First-principles data

We ran DFT-HSE06 on Al₂La₂O₂SSe₃ (space group #26) and found that its ρ is 5.397 g/cm3, its mean nearest-neighbor separation is 2.168 angstrom, its lattice constant a is 5.551 angstrom, its cell length b is 5.940 angstrom, its unit cell dimension c is 11.81 angstrom and its mean distance d_avg of the 2 nearest atoms from the Al site is 1.784 angstrom.
We ran DFT-r2SCAN on HfGa2Al (space group I4/mmm) (on the lattice of TaGa2Al) and found that its phonon-limited in-plane resistivity ρab at 300 K is 9.741 μΩ-cm, its phonon-limited electrical resistivity ρc at 300 K is 9.452 μΩ-cm, its EPC constant λ is 0.237 and its electronic MFP λe (T = 300 K) is 16.02 nm.